{"formula": "4H-silicon carbide", "case": "B atom occupying a C lattice site, C_k site, net magnetic moment 2 μB when the charge is +1 and 1 μB when it is 0", "xc": "HISS", "remark": "such values missed their lab check", "E_rel (q = +1, from the q = 0 geometry) [eV]": 0.39, "Huang–Rhys factor in charge state +1, starting from the geometry of charge state 0": 5.7, "ħω_eff, charge state q = +1, along the +1/0 configuration coordinate [meV]": 61, "E_rel (q = 0, from the q = +1 geometry) [eV]": 0.49, "Huang–Rhys factor in charge state 0, starting from the geometry of charge state +1": 6.3, "ħω_eff, charge state q = 0, along the +1/0 configuration coordinate [meV]": 72}
{"formula": "α-aluminum oxide", "case": "Ir interstitial defect, spin magnetic moments of 0 and 1 μB in charge states -1 and -2, respectively", "xc": "r2SCAN", "remark": "the same atoms are lower as another defect; such values missed their lab check", "E_rel (q = -1, from the q = -2 geometry) [eV]": 2.65}
{"formula": "hexagonal La2O3", "sg": "P-3m1", "case": "vacancy of O, on the O site with 6 La neighbours at a mean 2.73 Å, net spin 0 μB at charge 0 and 1 μB at charge -1", "xc": "HSE06", "remark": "one charge is never the lowest (negative U); from an extrapolated curve; such values missed their lab check", "E_rel (q = -1, from the q = 0 geometry) [eV]": 0.85, "Huang–Rhys factor in charge state -1, starting from the geometry of charge state 0": 25}
{"formula": "alpha-quartz silicon dioxide", "sg": "P3₂21", "case": "O vacancy, spin magnetic moments of 0 and 1 μB in charge states 0 and -1, respectively", "xc": "HSE06", "remark": "the same atoms are lower as another defect; such values missed their lab check", "E_rel (q = 0, from the q = -1 geometry) [eV]": 1.93, "Huang–Rhys factor in charge state 0, starting from the geometry of charge state -1": 62, "ħω_eff, charge state q = 0, along the 0/-1 configuration coordinate [meV]": 27, "ħω_eff, charge state q = -1, along the 0/-1 configuration coordinate [meV]": 29, "0 K emission peak width (FWHM) for capture of a VBM hole by the -1 charge state [eV]": 0.67}
{"formula": "wurtzite ZnO", "sg": "P63mc", "case": "Pd on Zn's site, net spin 2 μB at charge +2 and 3 μB at charge +1", "xc": "HSE06", "remark": "a lower electronic state was found; from an extrapolated curve; such values missed their lab check", "E_rel (q = +2, from the q = +1 geometry) [eV]": 1.50}
{"formula": "baddeleyite-type hafnia", "case": "C atom occupying an O lattice site, O site, CN = 4 (Hf), d_avg = 2.20 Å, M = 0 μB (q = 0), 1 μB (q = -1)", "xc": "HISS", "remark": "one charge is never the lowest (negative U); a lower electronic state was found; from an extrapolated curve; such values missed their lab check", "E_rel (q = -1, from the q = 0 geometry) [eV]": 3.74}
{"formula": "carbon", "sg": "Fd3̄m", "case": "substitutional Hg impurity, spin magnetic moments of 3 and 2 μB in charge states +1 and 0, respectively", "xc": "r2SCAN", "remark": "the spin is unsure; such values missed their lab check", "E_rel (q = +1, from the q = 0 geometry) [eV]": 0.17, "Huang–Rhys factor in charge state +1, starting from the geometry of charge state 0": 4.5, "ħω_eff, charge state q = +1, along the +1/0 configuration coordinate [meV]": 36, "E_rel (q = 0, from the q = +1 geometry) [eV]": 0.12, "Huang–Rhys factor in charge state 0, starting from the geometry of charge state +1": 3.6, "ħω_eff, charge state q = 0, along the +1/0 configuration coordinate [meV]": 34}
{"formula": "silicon-I", "case": "vanadium interstitial defect, spin magnetic moments of 3 and 4 μB in charge states +2 and +1, respectively", "xc": "r2SCAN", "remark": "this level is far from its measurements; such values missed their lab check", "E_rel (q = +2, from the q = +1 geometry) [eV]": 0.02, "Huang–Rhys factor in charge state +2, starting from the geometry of charge state +1": 0.60, "ħω_eff, charge state q = +2, along the +2/+1 configuration coordinate [meV]": 31, "E_rel (q = +1, from the q = +2 geometry) [eV]": 0.02, "Huang–Rhys factor in charge state +1, starting from the geometry of charge state +2": 0.59, "ħω_eff, charge state q = +1, along the +2/+1 configuration coordinate [meV]": 31}
{"formula": "β-gallium(III) oxide", "case": "Te atom occupying an O lattice site, on O bonded to 4 Ga at 2.01 Å on average, magnetization 0 μB per cell at charge +6 and 1 μB per cell at charge +5, not the lowest-energy form at charge +5", "xc": "HSE06", "remark": "it has rearranged away from the named sites; the same atoms are lower as another defect; one charge is never the lowest (negative U); an unsure charge correction; from an extrapolated curve; such values missed their lab check", "E_rel (q = +5, from the q = +6 geometry) [eV]": 1.74}
{"formula": "β-silicon nitride", "case": "Si antisite on the N site, N site, CN = 3 (Si), d_avg = 1.73 Å, M = 1 μB (q = +2), 0 μB (q = +1)", "xc": "DD-r²SCAN", "remark": "such values missed their lab check", "E_rel (q = +2, from the q = +1 geometry) [eV]": 0.79, "Huang–Rhys factor in charge state +2, starting from the geometry of charge state +1": 12, "ħω_eff, charge state q = +2, along the +2/+1 configuration coordinate [meV]": 58, "E_rel (q = +1, from the q = +2 geometry) [eV]": 0.96, "Huang–Rhys factor in charge state +1, starting from the geometry of charge state +2": 12, "ħω_eff, charge state q = +1, along the +2/+1 configuration coordinate [meV]": 69}
{"formula": "IGZO", "sg": "P2/m", "case": "N atom occupying an O lattice site, cation-ordered cell, O site with 2 Ga + 2 Zn neighbours and average bond length 2.03 Å, M = 1 μB at charge 0, M = 0 μB at charge -1", "xc": "DD-r²SCAN", "remark": "such values missed their lab check", "E_rel (q = 0, from the q = -1 geometry) [eV]": 1.18, "Huang–Rhys factor in charge state 0, starting from the geometry of charge state -1": 40, "ħω_eff, charge state q = 0, along the 0/-1 configuration coordinate [meV]": 25, "E_rel (q = -1, from the q = 0 geometry) [eV]": 1.27, "Huang–Rhys factor in charge state -1, starting from the geometry of charge state 0": 39, "ħω_eff, charge state q = -1, along the 0/-1 configuration coordinate [meV]": 29}
{"formula": "zinc-blende SiGe", "sg": "F4̄3m", "case": "Cr atom occupying a Si lattice site, atomically ordered alloy, net magnetization 2 μB/cell (q = 0), 3 μB/cell (q = -1)", "xc": "HSE06", "remark": "may be a broken-symmetry spin state; such values missed their lab check", "E_rel (q = 0, from the q = -1 geometry) [eV]": 0.14, "Huang–Rhys factor in charge state 0, starting from the geometry of charge state -1": 12, "ħω_eff, charge state q = 0, along the 0/-1 configuration coordinate [meV]": 12, "E_rel (q = -1, from the q = 0 geometry) [eV]": 0.13, "Huang–Rhys factor in charge state -1, starting from the geometry of charge state 0": 11, "ħω_eff, charge state q = -1, along the 0/-1 configuration coordinate [meV]": 11}
{"formula": "w-aluminum nitride", "case": "N antisite on the Al site, spin magnetic moments of 1 and 0 μB in charge states +3 and +2, respectively, metastable in charge state +2", "xc": "HSE06", "remark": "such values missed their lab check", "E_rel (q = +3, from the q = +2 geometry) [eV]": 0.86, "Huang–Rhys factor in charge state +3, starting from the geometry of charge state +2": 14, "ħω_eff, charge state q = +3, along the +3/+2 configuration coordinate [meV]": 55, "E_rel (q = +2, from the q = +3 geometry) [eV]": 0.88, "Huang–Rhys factor in charge state +2, starting from the geometry of charge state +3": 14, "ħω_eff, charge state q = +2, along the +3/+2 configuration coordinate [meV]": 58}
{"formula": "hexagonal gallium(III) nitride", "case": "complex of a Li atom occupying a Ga lattice site and a N vacancy, spin magnetic moments of 1 and 0 μB in charge states 0 and -1, respectively, metastable in charge state -1", "xc": "r2SCAN", "remark": "one charge is never the lowest (negative U); from an extrapolated curve; such values missed their lab check", "E_rel (q = 0, from the q = -1 geometry) [eV]": 0.73, "Huang–Rhys factor in charge state 0, starting from the geometry of charge state -1": 30}
{"formula": "sinoite (disilicon dinitride oxide)", "case": "Si vacancy, spin magnetic moments of 1 and 0 μB in charge states -1 and -2, respectively, metastable in charge state -2", "xc": "DD-r²SCAN", "remark": "one charge is never the lowest (negative U); such values missed their lab check", "E_rel (q = -1, from the q = -2 geometry) [eV]": 1.18, "Huang–Rhys factor in charge state -1, starting from the geometry of charge state -2": 16, "ħω_eff, charge state q = -1, along the -1/-2 configuration coordinate [meV]": 66, "E_rel (q = -2, from the q = -1 geometry) [eV]": 1.23, "Huang–Rhys factor in charge state -2, starting from the geometry of charge state -1": 16, "ħω_eff, charge state q = -2, along the -1/-2 configuration coordinate [meV]": 71}
{"formula": "zinc-blende gallium(III) arsenide", "case": "Ir interstitial defect, spin magnetic moments of 2 and 1 μB in charge states +1 and 0, respectively, metastable in charge state +1", "xc": "HSE06", "remark": "the spin is unsure; such values missed their lab check", "E_rel (q = +1, from the q = 0 geometry) [eV]": 0.30, "Huang–Rhys factor in charge state +1, starting from the geometry of charge state 0": 31, "ħω_eff, charge state q = +1, along the +1/0 configuration coordinate [meV]": 9, "E_rel (q = 0, from the q = +1 geometry) [eV]": 0.24, "Huang–Rhys factor in charge state 0, starting from the geometry of charge state +1": 19, "ħω_eff, charge state q = 0, along the +1/0 configuration coordinate [meV]": 12}
{"formula": "monoclinic zirconium dioxide", "sg": "P2₁/c", "case": "Al atom occupying a Zr lattice site, spin magnetic moments of 2 and 1 μB in charge states +1 and 0, respectively", "xc": "DD-r²SCAN", "remark": "the same atoms are lower as another defect; from an extrapolated curve; such values missed their lab check", "E_rel (q = +1, from the q = 0 geometry) [eV]": 1.14, "Huang–Rhys factor in charge state +1, starting from the geometry of charge state 0": 27}
{"formula": "magnesia", "sg": "Fm3̄m", "case": "S atom occupying an O lattice site, spin magnetic moments of 0 and 1 μB in charge states +2 and +1, respectively", "xc": "HISS", "remark": "a lower electronic state was found; such values missed their lab check", "E_rel (q = +2, from the q = +1 geometry) [eV]": 2.21, "E_rel (q = +1, from the q = +2 geometry) [eV]": 3.80}
{"formula": "diamond-cubic germanium", "case": "substitutional Cr impurity, spin magnetic moments of 2 and 3 μB in charge states 0 and -1, respectively", "xc": "HISS", "remark": "may be a broken-symmetry spin state; such values missed their lab check", "E_rel (q = 0, from the q = -1 geometry) [eV]": 0.14, "Huang–Rhys factor in charge state 0, starting from the geometry of charge state -1": 13, "ħω_eff, charge state q = 0, along the 0/-1 configuration coordinate [meV]": 11, "E_rel (q = -1, from the q = 0 geometry) [eV]": 0.13, "Huang–Rhys factor in charge state -1, starting from the geometry of charge state 0": 12, "ħω_eff, charge state q = -1, along the 0/-1 configuration coordinate [meV]": 11}
{"formula": "1T-hafnium disulphide", "case": "P atom occupying a S lattice site", "xc": "r²SCAN+rVV10 with HSE06 band edges", "remark": "unreliable, as a larger cell changes the relaxation energy greatly; this method missed its lab check on levels", "relaxation energy for electron capture in charge state 0 [eV]": 0.50, "mean phonon energy ħω for electron capture at q = 0 [meV]": 25}
{"formula": "2H-MoS2", "sg": "P63/mmc", "case": "vacancy of Mo, net spin 0 μB at charge 0 and 1 μB at charge -1", "xc": "HSE06", "remark": "the spin is unsure; may be a broken-symmetry spin state; such values missed their lab check", "E_rel (q = 0, from the q = -1 geometry) [eV]": 0.03, "Huang–Rhys factor in charge state 0, starting from the geometry of charge state -1": 1.1, "ħω_eff, charge state q = 0, along the 0/-1 configuration coordinate [meV]": 25, "E_rel (q = -1, from the q = 0 geometry) [eV]": 0.03, "Huang–Rhys factor in charge state -1, starting from the geometry of charge state 0": 1.1, "ħω_eff, charge state q = -1, along the 0/-1 configuration coordinate [meV]": 26}